Computed values

compound & space group & system & theory & total magnetization of the cell [μ_B] & maximum local spin moment [μ_B] \\
\hline
PuO2 & Fm-3m & F substituting for O, 1 in 16 & r2SCAN meta-GGA & 33 & 4.290 \\
stibioclaudetite (SbAsO3) & P21/c & Pb substituting for Sb, 1 in 8 & r2SCAN+rVV10 & 1 & 0.160 \\